Simulation summary

* La2Zr3RuSn2 [P4/mmm]: DFT-r2SCAN largest atomic moment 0.73 μB, magnetisation 0.00 T, size of the spin polarisation at Fermi level 0.00 %, lead of parallel spins over the best other order -15 meV per magnetic atom
* copper tantalum nitride [Pna2_1]: DFT-HSE06 formation energy -0.54 eV/atom
* N12Pt2Ti13 [P-3m1]: DFT-r2SCAN formation energy -1.81 eV/atom
* titanium disulphide [C2/m]: r2SCAN+rVV10 mean surface energy of the equilibrium shape 0.30 J/m², share of the equilibrium shape on its main form of face 39 %, flatness of the equilibrium shape 1.91, elongation of the equilibrium shape 1.73, sphericity of the equilibrium shape 0.78, formation energy of a 5 nm particle -1.383 eV per atom
* HfOs8Sc3 [P3m1], (0001) surface plane: DFT-r2SCAN surface energy 2.68 J/m2
* Hf2Sb [I4/mmm]: DFT-PBEsol volume 21.4 Å³/atom
* indium sesquioxide [Pnma], (110) surface plane: DFT-r2SCAN ionization potential 5.76 eV [experiment: In2O3 (Ia-3): ionisation energy = 8.15 eV]
* CsRbWMo2Tc3Sb3Se3 [P21/m]: r2SCAN+rVV10 magnetic moment 0.00 μB/atom
* post-perovskite IrNaO3, (010) surface plane, slab: large: RPBE (remark: relaxed again to a volume 9% larger than its try's) adsorption energy of O by RPBE 2.93 eV
* Mo3N6W [P6_3/mcm]: DFT-r2SCAN bulk modulus 272 GPa
* RhSbZn [F-43m], (110) surface plane: r2SCAN+rVV10 work function 4.66 eV
* Cu3In3Ni2Pd4 [I4/mmm], (101) surface plane, spin polarisation off: DFT-r2SCAN surface energy 1.52 J/m2
* UCoC [P42/mmc]: DFT-r2SCAN volume 15.2 Å³/atom
* Ge16Hf15Y [Cm]: DFT-r2SCAN shear modulus 69 GPa, Young's modulus 176 GPa
* Mg5Cr7O16 [C2221]: DFT-r2SCAN formation energy -2.64 eV/atom
* β-indium sesquiselenide: r2SCAN+rVV10 density 6.09 g/cm³, energy above competing phases 14 meV/atom, cohesive energy 3.34 eV/atom [experiment: In2Se3 (phase not stated): density = 5.7 g/cm³, cohesive energy = 3.05 eV per atom (heats of formation)]